First-principles data

formula & space group & case & theory & remark & energy of formation [eV per atom] \\
\hline
ordered PtS0.75Se1.25 & P3m1 & ordered P3m1 structure with 38% unlike-atom pairs & optB88-vdW & doubtful: it includes the strain energy of another functional's geometry & -0.40 \\
SnPbCSe & R3m & - & LDA & - & 0.62 \\
Ni3Co3Fe2 & P-4m2 & - & PBE & doubtful: it includes the strain energy of another functional's geometry & -0.04 \\
Mg2SnSiO6 & R3 & - & PBEsol & - & -2.46 \\